First-principles data

| Crystal | Symmetry | Case | Theory | Median mean free path Λ of thermal energy carriers [nm] | Thermal-conductivity-weighted median phonon group velocity [km/s] | τ_median of heat-conducting phonons [ps] |
|---|---|---|---|---|---|---|
| ZnFeCrO4 | Imma | evaluated at temperature T = 600 K | r2SCAN+U | 81 | 3.6 | 17 |
| Zn4TeSe2S | I-42m | evaluated at temperature T = 600 K | r2SCAN | 83 | 2.3 | 31 |
| inverse spinel Zn2SnO4 | Imma | evaluated at temperature T = 600 K | r2SCAN | 56 | 3.3 | 13 |
| Ba2SnS3F2 | Pnma | evaluated at temperature T = 300 K | r2SCAN | 42 | 2.1 | 16 |
| RbSmP4O12 | C2/c | at 300 K | r2SCAN | 10 | 2.2 | 4.8 |
| MgFeCrO4 | Imma | evaluated at temperature T = 600 K | r2SCAN+U | 71 | 4.3 | 13 |
| LiSmO2 | P2_1/c | evaluated at temperature T = 300 K | r2SCAN | 23 | 3.2 | 6.1 |
| Gd3BiO3 | C2/m | evaluated at temperature T = 600 K | r2SCAN | 12 | 2.0 | 5.9 |
| Sr2MnSbO6 | I4/m | evaluated at temperature T = 300 K | r2SCAN+U | 19 | 3.1 | 5.8 |
| AgMgGaF6 | P-31c | evaluated at temperature T = 300 K | r2SCAN | 8.0 | 1.9 | 4.3 |
| VPt8 | I4/mmm | at 600 K | r2SCAN | 5.7 | 1.8 | 2.7 |
| Zn2GeSiAs4 | I-42m | evaluated at temperature T = 600 K | r2SCAN | 100 | 2.6 | 37 |
| MnFeSe2 | P-4m2 | evaluated at temperature T = 300 K | r2SCAN+rVV10 | 55 | 1.8 | 28 |
| CuZnGaSe3 | Cm | at 600 K | r2SCAN | 57 | 2.4 | 23 |
| Cd2OS | Cmc2_1 | evaluated at temperature T = 300 K | r2SCAN | 18 | 1.8 | 9.3 |
| Sr2SiTe2S2 | P2_1/m | evaluated at temperature T = 300 K | r2SCAN+rVV10 | 18 | 1.9 | 8.7 |